Calculated properties

## diffusion of the pair of substitutional Cl and a vacancy on Ru sites along the Σ5 (310)[001] symmetric tilt grain boundary in CsCl-type RuAl
r2SCAN results
remark: not checked against measurements; a path might leave an antisite behind
lowest-direction migration energy relative to bulk: -0.65 eV
migration barrier in the easiest direction minus the bulk's, plus the segregation energy: -3.11 eV

## a-InGaZnO4 surface with an areal OH density of 6.9 × 10¹⁴ cm⁻², reaction OH* + HCOOH → O2CH* + H2O (surface group's replacement), simulation box cross-sectional area: 1.16 nm2
RPBE//r²SCAN+rVV10 results
remark: not checked against measurements; one patch of a glass that a learned potential made
overall reaction energy ΔE (isolated reactants → isolated products): -0.33 eV
energy of reaction with all products still adsorbed, relative to the isolated reactants: -0.21 eV
E_des of the gas-phase product: -0.12 eV

## cubic BN (F-43m) with Si on 6.25% of the B sites (5.3×10²¹ cm⁻³), periodic array of neutral dopants, at the undoped r2SCAN lattice, no spin-orbit coupling
TASK on r²SCAN geometries results
remark: the same calculation in HSE06 missed its lab check
electron optical mass (pristine host, rigid-band model, same carrier concentration): 0.456 m0
unscreened plasma energy of the undoped host in the rigid-band approximation at the same electron concentration: 4.01 eV

## shorted MFM stack of RuAl(110)/o-Hf0.5Zr0.5O2(001) (Pca21)/RuAl(110), 8 cation planes thick, ordered alloy, CsCl-type RuAl strained to fit the film, abrupt single-domain model, polarization counted from cubic fluorite, with 1/2 O removed for each outermost cation at its top interface, polarized toward the top interface
PBEsol on r²SCAN+rVV10 geometries results
remark: not checked against measurements; includes any change in the interface's reconstruction
uncorrected reaction energy for oxygen loss from the stoichiometric interface, referred to O2 at 0 K: 3.80 eV per O removed

## H_i near the a-La2O3/a-SiO2 interface, depth of 2.4 Å in amorphous SiO2 from interface 1, 1 O neighbor(s) in charge state +1, 1 Si neighbor(s) in charge state -1, EF = E_VBM of a-La2O3, referenced to molecular H2
r2SCAN results
remark: one site in one model; not checked against measurements
defect formation energy E_f for q = +1: -0.65 eV
defect formation energy E_f for q = 0: 2.22 eV

## gaseous SeH(OiPr), name: hydrido(isopropoxo)selenium
binary-encounter-Bethe (BEB) theory on G0W0 levels//ωB97X-D3(BJ) results
remark: not checked against measurements
total ionization cross section at an incident electron energy of 10 eV: 0.194 Å²
total ionization cross section at an incident electron energy of 12 eV: 0.767 Å²
total ionization cross section at an incident electron energy of 15 eV: 2.28 Å²
total ionization cross section at an incident electron energy of 20 eV: 5.63 Å²
total ionization cross section at an incident electron energy of 30 eV: 10.4 Å²
total ionization cross section at an incident electron energy of 50 eV: 14.3 Å²

## (111) face of bare aluminum, ordered monolayer of the phosphonic acid C6H7O3P (R-PO(OH)2 → RPO3H* + ½ H2, R = phenyl), molecular coverage 4.15 nm⁻², 2 per periodic cell
rev-vdW-DF2 results
remark: this kind of calculation missed its lab check; such tilts were far too large
mean polar angle of the tail axes w.r.t. the surface normal: 26.5 deg

## ordered Mg0.125Zn0.875Se [F-43m, cubic], Cd-for-Zn substitution, chemically ordered alloy, 4b site, 4 Se neighbors, mean bond length 2.47 Å
r2SCAN results
Bader charge of the Cd atom in charge state 0: 0.80 e

## low-cristobalite SiO2(101) (single-silanol coverage: 4.9 nm⁻²), band of the bend of CH bonded to two C and Hf (the 2nd highest in wavenumber of 6 such; 2 modes per cell) at the reacting site after the step O-H* + HfCp2Cl2 → O-Hf(C5H5)2Cl* + HCl, computational cell 1.6 nm² in area
PBEsol results
remark: not checked against measurements; the product may have lower forms; rough, from few k-points
integrated IR absorption intensity per cell, summed over both in-plane polarisations: 1.4 km/mol

## Ru [P6_3/mmc, hexagonal], pair of substitutional molybdenum (replacing ruthenium) and interstitial oxygen atoms, separated by 3.12 Å, 2 host atoms adjacent to both, 4 Ru around O, 96-site supercell
RPBE on rescaled r²SCAN geometries results
remark: not checked against measurements
binding energy Eb (positive values indicate an attractive interaction): -0.035 eV

## amorphous Ga-Zn oxide (Ga:Zn = 1:5), O atom (bonded to 2 Ga and 2 Zn; 3.45 Å from the defect) at interstitial H (charge -1; as H on metal; nearest metals Zn at 1.7 Å, Zn at 1.8 Å, Zn at 2.9 Å, Zn at 3.0 Å and Ga at 3.1 Å)
HSE06 on r²SCAN geometries results
remark: such values missed their lab check; a learned potential made the glass; usually not the lowest form at this charge
¹⁷O quadrupolar coupling constant C_Q: 4.16 MHz

## Fd-3m Ge_(1−x)Mg_x with x = 1.56% (6.8×10²⁰ substitutional Mg atoms per cm³), non-SOC calculation, ordered array of neutral impurities, host at its undoped r2SCAN lattice constants, conduction band edge defined at L
LAK on r²SCAN geometries results
remark: not checked against measurements; the band is ill-defined at some k-points; the mass is rough, as the band is strongly mixed
doped-to-undoped band velocity ratio at the Fermi surface, corrected for supercell band folding: 0.86

## wurtzite AlN [P63mc], Ga on Al's site next to interstitial H, charge 0, spin 1/2, about Cs symmetry, nucleus: Al with 4 N at 1.90 to 1.92 Å and 1 H at 1.97 Å, 1.97 Å from the atom with the most spin, mean of 2 alike
PBEsol on HSE06 geometries results
remark: this charge is never the stable one
²⁷Al CQ: 2.20 MHz
atomic spin population (Voronoi partitioning): 0.008 electrons

## VSi2 [P6_222, hexagonal], one S atom captured by the Si monovacancy, S with 5 V and 7 Si neighbors, including Si vacancy formation, chemical potentials from gaseous S2 for S and the pure element for Si
r2SCAN results
remark: not checked against measurements
heat of solution without zero-point correction: 0.20 eV
solution energy E_sol including zero-point energy: 0.23 eV

## amorphous InZnO_x (In/Zn = 2/1), In atom (bonded to 6 O; 3.80 Å from the defect) at an O vacancy (charge +2; the missing O was bonded to 3 In; nearest metals In at 2.1 Å, In at 2.5 Å, In at 2.8 Å, Zn at 3.0 Å and Zn at 3.3 Å)
r2SCAN results
remark: such values missed their lab check, which had only other elements; a learned potential made the glass; includes a lasting rearrangement of the glass; the sign means little, as η is near 1
¹¹⁵In NMR quadrupolar coupling parameter C_Q: -174 MHz
asymmetry parameter of the nuclear quadrupole interaction: 0.98

## Si vacancy near the interface of a pseudomorphically strained Si layer on Si0.75Ge0.25(001), 7.6 Å from interface 1 toward the Si0.75Ge0.25 interior, site neighbours 1 Ge + 3 Si, Fermi level at the valence-band edge of Si0.75Ge0.25, relative to elemental Si
HSE06 results
remark: one site in one model; not checked against measurements
defect formation energy E_f for q = +2: 4.06 eV
defect formation energy E_f for q = +1: 3.94 eV
defect formation energy E_f for q = -1: 4.52 eV
defect formation energy E_f for q = -2: 5.32 eV